Y-Au-Zn compound Y3Au2Zn3 (Cmcm), (010) facet, 10.3 Å thin film | r²SCAN+SOC (remark: doubtful: it includes the strain energy of another functional's geometry) | surface energy per unit area: 1.03 J m-2
CsTeSe3 (P21/c), (001) facet, 19.6 Å thin film | PBEsol | electron affinity: 3.16 eV
Sc5As3 (P63/mcm), neutral Sc vacancy (8-fold site), 48-atom cell | v2-sregTM | mean density of states in a window of roughly ±0.4 eV centred on E_F: 0.731 states/eV per atom
BaBiBO4 (C2/m) | PBEsol | volume per atom: 15.1 Å³/atom